Simulation summary

| Formula | Space group | System | Theory | Remark | Result | experiment |
|---|---|---|---|---|---|---|
| Ru2Pt | P6_3/mmc | - | GGA-PBEsol | - | volume 13.9 Å³ per atom | - |
| WMoTe4 | P-6m2 | under 3 GPa | r2SCAN+rVV10 | - | lowest optical phonon at the zone centre (negative if imaginary) 31.38 cm⁻¹ | - |
| TiMo4Cr3N8 | P3m1 | - | MACE-MPA-0 (machine-learned potential) | - | formation energy -0.56 eV per atom | - |
| WS3 | P6/mmm | at 2 GPa | GGA-PBE | - | density of states within about 0.4 eV of the Fermi level 0.518 states/eV per atom | - |
| ZrTiVN3 | P3m1 | on the lattice of ZrTiNbN3 | rSCAN | - | density of states within about 0.2 eV of the Fermi level 0.529 states/eV per atom | - |
| In2AlAsSb2 | Imm2 | - | DFT-LDA | doubtful: the gap is so narrow that the bands may be crossed or inverted | computed smallest direct gap 0.056 eV | - |
| Nb2MoO6 | P4_2/mnm | - | r2SCAN meta-GGA | - | lattice constant a 4.923 Å; lattice constant c 8.583 Å; density 6.032 g/cm³; mean distance to the nearest neighbour 2.016 Å | - |
| Ba2CrOF6 | Cc | - | PBE+U | - | lattice constant a 11.55 Å; lattice constant b 9.396 Å; lattice constant c 7.080 Å; β of the conventional cell 125.3 ° | - |
| Ni2Ge | P6_3/mmc | under 4.5 GPa | r2SCAN meta-GGA | - | lattice constant a 3.955 Å; lattice constant c 4.989 Å; density 9.336 g/cm³; mean distance to the nearest neighbour 2.354 Å | Ni2Ge (NiAs type, P63/mmc) at ambient pressure: a = 3.96 Å |
| LuScSi2O7 | C2 | - | GGA-PBEsol | - | mean electron effective mass 2.13 electron masses | - |
| matlockite-type YOCl | - | +3% biaxial strain in (001), no Poisson relaxation | GGA-PBEsol | - | static dielectric constant 30.9 | - |
| WMo3Se8 | P-6m2 | - | r2SCAN+D3(BJ) | - | volume 20.5 Å³ per atom | - |
| BaSrZr2O6 | Pmm2 | - | GGA-PBE | - | mean electron effective mass 0.60 electron masses | - |
| CsRbGeI6 | F-43m | with the lattice vectors of CsRbSnI6 | MACE-MPA-0 (machine-learned potential) | without LO-TO splitting | highest zone-center phonon frequency 107 cm⁻¹ | - |
| GaAlInB5N8 | Pm | - | GGA-PBEsol | - | shortest distance from N to its first shell of neighbours 1.453 Å; longest distance from N to its first shell of neighbours 1.905 Å | - |
| Al5GaAs6 | P31m | - | PBE+D3 | doubtful: it includes the strain energy of another functional's geometry | formation energy -0.45 eV per atom | - |
| TaV3O8 | Amm2 | +1% uniaxial strain along [010] | DFT-LDA | - | density of states within about 0.4 eV of the Fermi level 0.473 states/eV per atom; spin polarisation near the Fermi level 55.90 %; largest spin moment on one atom 1.086 μB | - |
| CsK | Pm-3m | -3% (001) biaxial strain | GGA-PBEsol | - | computed band gap 0.00 eV | - |
| RbNaPb2I6 | P4/mmm | - | r2SCAN+rVV10 | - | mean electron effective mass 0.15 electron masses | - |
| Y2In3Al2N7 | R3m | - | GGA-PBEsol | - | hole mass (harmonic mean over directions) 0.899 m_e | - |
| ZrSiS | P4/nmm | +1.2% (001) biaxial strain | GGA-PBE | - | lowest optical phonon at the zone centre (negative if imaginary) 122.8 cm⁻¹ | - |
| Ti3SiO8 | C2/m | - | HSEsol | - | computed band gap 2.93 eV | - |
| Cs2RhCl3I3 | R3m | - | GGA-PBEsol | - | computed band gap 0.00 eV | - |
| Na2BiNbO6 | R3 | on the lattice of Na2TaNbO6 | GGA-PBEsol | - | lowest optical phonon at the zone centre (negative if imaginary) 78.48 cm⁻¹; mean electronic relative permittivity 5.930; long-wavelength refractive index (mean over directions) 2.435 | - |